* Pt3Ge2 [Cmcm, #63], Ta_Ge (7-fold site), sublattice concentration 1/12: DFT-HSE06 density of states within about 0.4 eV of the Fermi level 0.288 states/eV per atom
* Fr5Br2I3 [C2/m, #12]: DFT-HSE06 shortest distance between two atoms 3.788 Å
* ZrB2 [P-3m1], Mo substituting for Zr, 1 in 18: DFT-r2SCAN substitution energy 2.59 eV
* SrCoO2Br [Cmcm], neutral Li interstitial, 30-atom cell: DFT-r2SCAN density of states within about 0.4 eV of the Fermi level 0.179 states/eV per atom, spin polarisation near the Fermi level -92.71 %, net spin moment of the cell 11 μB, largest spin moment on one atom 1.699 μB
* MgGeAs2 [I-42d, #122]: DD-r2SCANH computed widest gap near the Fermi level 1.623 eV, computed gap between filled and empty levels 1.623 eV
* (11-20) RbHgTlCl6 surface [P312, #149], d_slab = 13.6 Å: DFT-r2SCAN electron affinity 5.02 eV
* Zr4InBi [Cmmm, #65]: vdW-DF3-opt1 computed band gap 0.00 eV
* Cu2ZrSSeTe [P-1, #2], neutral Cu_S, 24-atom supercell, elemental reference states: r2SCAN+rVV10 formation energy 4.52 eV
* (0001) TaSn2 surface [P6_222, #180], d_slab = 9.8 Å: DFT-r2SCAN density of states within about 0.2 eV of the Fermi level 0.913 states/eV per atom
* Cu2Ni2Zn4SiGe [P2/m, #10]: DFT-HSE06 volume 13.9 Å³/atom
* stishovite (SiO2) [P4_2/mnm, #136], Na_Si, doped with 25% sodium: DFT (LDA) net spin moment of the cell 3 μB, largest spin moment on one atom 0.548 μB
* Sr3AsSb [Pmmn]: DFT-r2SCAN hole mass (harmonic mean over directions) 0.927 m_e, shear modulus (Hill average) 21.18 GPa, Young's modulus (Hill average) 52.86 GPa, Poisson's ratio (Hill average) 0.248, longitudinal speed of sound in a polycrystal 3.849 km/s, transverse speed of sound in a polycrystal 2.228 km/s